Computed values

hexagonal GeSb4Te7, Pd_Sb (site 2 of 2), 1 in 16 by MS-B86bl (remark: doubtful: the moment doesn't fit the electron count, so bands are partly filled on this k-mesh) => net spin magnetisation per cell 1.169 Bohr magnetons, largest single-site spin moment (m_max) 0.345 Bohr magnetons
BaPbHf2O6 in Imm2, N substituting for O (site 1 of 3), 1 in 18 by DD-PBE0 => net spin magnetisation per cell 1 Bohr magnetons
B2 FeAl, Hg_Al, 12.5% Hg by MS0 => net spin magnetisation per cell 17.14 Bohr magnetons, largest single-site spin moment (m_max) 2.270 Bohr magnetons
Sn2TiO4 in P42/mbc, Hf_Sn, 1 in 8 by r2SCAN => net spin magnetisation per cell 2 Bohr magnetons, largest single-site spin moment (m_max) 0.390 Bohr magnetons
In2MnZnF6 in Fm-3m, Al_Zn, 1 in 4 by PBEsol (remark: doubtful: the moment doesn't fit the electron count, so bands are partly filled on this k-mesh) => net spin magnetisation per cell 19.67 Bohr magnetons, largest single-site spin moment (m_max) 4.302 Bohr magnetons
LiAlMo2O8 in P-1, Ta substituting for Mo (site 1 of 2), 1 in 8 by SCAN+rVV10 => net spin magnetisation per cell 1 Bohr magnetons, largest single-site spin moment (m_max) 0.676 Bohr magnetons
Y4S3O4 in Amm2, As_O (site 2 of 3), 1 in 12 by TASK => net spin magnetisation per cell 1 Bohr magnetons, largest single-site spin moment (m_max) 0.391 Bohr magnetons
BSe, v_B⁰ in a sheet, 36-atom cell by r2SCAN (remark: doubtful) => net spin magnetisation per cell 0.333 Bohr magnetons, largest single-site spin moment (m_max) 0.065 Bohr magnetons
thortveitite-type Mn2P2O7 in C2/m, Au substituting for Mn, 1 in 8 by r2SCAN (remark: not the ground state; doubtful: the moment doesn't fit the electron count, so bands are partly filled on this k-mesh) => net spin magnetisation per cell 35.51 Bohr magnetons, largest single-site spin moment (m_max) 4.411 Bohr magnetons
ordered Ga0.125Al0.875P in P3m1, v_P⁰ (site 2 of 8), 48-atom cell by r²SCAN+D3(BJ)-ATM => net spin magnetisation per cell 1 Bohr magnetons, largest single-site spin moment (m_max) 0.109 Bohr magnetons
KGaCr2O8 in C2/m, neutral K interstitial, 36-atom cell by r²SCAN+rVV10 => net spin magnetisation per cell 1 Bohr magnetons
Ge8S3Se3Te2 in Cm, Al substituting for Ge (site 2 of 6), 1 in 16 by r²SCAN+rVV10 => net spin magnetisation per cell 1 Bohr magnetons, largest single-site spin moment (m_max) 0.243 Bohr magnetons